Computed values

Compound, Symmetry, System, Functional, Remark, Result
3C-SiC, F-43m, "Ni on Si's site, in its lowest form at each charge", HSE06, not checked against measurements, "lowest principal value of the defect elastic dipole, q = +1, Fermi energy at the valence-band maximum (expansion positive) -1.8 eV; P2 (principal elastic dipole components ordered P1 ≤ P2 ≤ P3, positive = expansive), q = +1, EF = E_VBM -1.8 eV; largest eigenvalue of the defect force-dipole tensor at charge +1, with the Fermi level at the valence band edge (positive when the defect expands the lattice) 6.3 eV"
"missing O atom with H added, near the boundary of amorphous Al₂O₃ on amorphous In₃GaZn₂O₈", -, "a-Al₂O₃ side of interface 1, d = 0.4 Å", HSE06, one site in one model; shallow levels aren't counted; the passivant doesn't stay bonded at the defect; includes a wider rearrangement of the stack; its depth differs with its charge, q for E_VBM ≤ EF ≤ E_CBM in a-In₃GaZn₂O₈ 3 e
Rh adatom on free-standing graphene with a 21.8° tilt grain boundary of pentagon-heptagon pairs, -, at its adsorption site, r2SCAN+rVV10, -, Rh Bader charge 0.33 e; Hirshfeld spin moment of Rh 0.71 Bohr magnetons; net spin moment 1 Bohr magnetons; d_min(Rh–C) 2.10 angstrom
La₃Ni₂B₂N₃, I4/mmm, r²SCAN geometry, HSE06, -, average carrier speed at the Fermi level 6.60 ×10⁵ m/s
amorphous ternary oxide containing indium and gallium in a mole ratio of 3 to 1, -, "Ga atom (bonded to 4 O; 3.39 Å from the defect) at an O vacancy holding one H (charge +1; as H on metal; the missing O was bonded to 3 In and 1 Ga; nearest metals Ga at 1.7 Å, In at 2.2 Å, In at 2.5 Å, Ga at 3.3 Å and In at 3.4 Å)", r2SCAN, "not checked against measurements; a learned potential made the glass; without the cell's charged background, about 0.2 eV higher per unit of positive charge; with the core hole its sign may differ", Ga 1s XPS binding energy shift (initial-state approximation) referenced to the mean of all Ga sites in the defect-free film 0.02 eV; defect-induced initial-state shift in the Ga 1s binding energy of the same atom -0.24 eV
diamond-cubic germanium, -, "substitutional arsenic impurity (As(Ge)), 1×10²⁰ cm⁻³ of defects in the +1 charge state, neglecting phonon-carrier scattering", HSE06 (partly with r2SCAN force constants) + T-matrix and Boltzmann transport, the same calculation in r2SCAN missed its lab check on dopants that give free carriers, lattice contribution to the thermal conductivity at 200 K 99.2 W m-1 K-1; lattice contribution to the thermal conductivity at 400 K 46.9 W m-1 K-1; lattice contribution to the thermal conductivity at 600 K 30.2 W m-1 K-1
α-Al2O3, R-3c, "Ag migration by the interstitial mechanism, path: the lowest for long-range travel, charge +2", PBEsol, not checked against measurements, migration barrier 1.95 eV
Mo(110) surface with a 1/2 ML (2×1) oxygen overlayer in threefold sites, -, "surface Mo atom (bonded to O and 10 Mo, and to Ru of the adsorbate; 1.1 Å below the adsorbate-free surface's top heavy atom; one of 2 alike) beside reacted (benzene)(1,3-cyclohexadiene)ruthenium (split into C6H8Ru (on Mo and O) and C6H6 (with no bond to the surface)), at a coverage of 0.89/nm²", r2SCAN ΔSCF on r2SCAN+rVV10 geometries, "its lab check passed, but had no case like this; other products may be lower", "BE(Mo 3d5/2) relative to the Fermi edge with single-line experimental calibration 228.10 eV; Mo 3d5/2 binding energy shift relative to the substrate peak 0.20 eV; Mo 3d5/2 CLS in the initial-state approximation, relative to the substrate peak 0.32 eV; final-state contribution to the Mo 3d5/2 core-level shift relative to the substrate peak -0.12 eV"
Cl segregant at the coincidence interface between Ir(111) and β-Si₃N₄(0001), -, "1 solute per 1.60 nm², 25:3 surface unit cell match, twist angle 30°, Si₃N₄ strain 3.2% and 3.2%", PBEsol, "the same calculation in r2SCAN missed its lab check; an idealized interface, with no sites tried inside the Si3N4", "free-surface minus interface segregation energy per solute atom (Rice-Wang, negative = embrittling), with the solute on the Ir fracture surface -1.75 eV"
gaseous CoCp(CO)(NH3)⁺, -, "doublet, cation of: ammine(carbonyl)(cyclopentadienyl)cobalt", ωB97X-D3(BJ), -, energy of zero-point vibrations 3.625 eV
the reaction Ir(CH2CHCCH2)(Cp)* → Ir(Cp)* + CH2CHCCH2* on Ir(111), -, -, RPBE//rev-vdW-DF2, -, activation energy from the adsorbed reactant 0.10 eV
gaseous SeEt2, -, name: diethylselenium, B2GP-PLYP-D3(BJ)//ωB97X-D3(BJ), not checked against measurements; the ion is at best metastable, adiabatic EA (anion relaxes to weakly associated fragments) -0.64 eV; VDE of the anionic complex of weakly interacting fragments 1.89 eV